Calculated properties

At the r2SCAN meta-GGA level, RhCuAsO₆ (P3̄1c) shows a vibrational free energy F_vib at T = 50 K of 73 meV atom⁻¹, a vibrational free energy F_vib at T = 100 K of 72 meV atom⁻¹, a vibrational free energy F_vib at T = 200 K of 65 meV atom⁻¹, a vibrational free energy F_vib at T = 298 K of 51 meV atom⁻¹, a vibrational free energy F_vib at T = 600 K of -26 meV atom⁻¹ and a vibrational free energy F_vib at T = 1000 K of -182 meV atom⁻¹.
According to HSE06 + SOC, free carriers (electrons) in WAl₂O₆ (P3̄1m) has a S at carrier concentration 1e+18 cm⁻³ and T = 900 K of -841 μV/K, a S at carrier concentration 1e+19 cm⁻³ and T = 900 K of -643 μV/K, a S at carrier concentration 1e+20 cm⁻³ and T = 900 K of -444 μV/K and a S at carrier concentration 1e+21 cm⁻³ and T = 900 K of -247 μV/K.